formula & space group & method & computed least direct gap [eV] & computed band gap with spin-orbit coupling [eV] & experiment \\
\hline
ilmenite CdO$_{3}$Sn & R$\bar{3}$ & HSE06 & 2.87 & 2.79 & band gap = 3.07 eV (ilmenite) \\